First-principles data

DD-RSH-CAM with spin-orbit coupling run on pyrochlore Y2Ti2O7, r2SCAN-optimized structure finished: calculated band gap = 5.66 eV
LC-ωPBE run on cubic Cs2SnBr6, geometry: r2SCAN-rVV10 finished: calculated band gap = 7.32 eV